DFT results

Task: estimate the r2SCAN result for Rb4NaLiB2P4 (Cm).
Answer: mean distance from the Rb site to its first shell of neighbours 3.575 Å